| Crystal | System | Method | Remark | Quadrupole coupling C_Q of ⁷¹Ga [MHz] | Field-gradient asymmetry η |
|---|---|---|---|---|---|
| amorphous InGaZnO4 (cooled at 270 K/ps) | Ga atom (bonded to 4 O; 3.25 Å from the defect) at an O vacancy holding two H (charge 0; as two H on metals; the missing O was bonded to 1 In, 1 Ga and 2 Zn; nearest metals Ga at 1.8 Å, Zn at 2.0 Å, In at 2.2 Å, Zn at 2.3 Å and In at 3.6 Å) | r²SCAN | such values missed their lab check; a learned potential made the glass | 21.5 | 0.71 |